ordered Rb0.75Li0.25Sn (P21) by DFT (r2SCAN) → formation energy from the elements -0.37 eV atom⁻¹
Zr3Ga2 (P4/mbm) by DFT-PBE → calculated bandgap 0.00 eV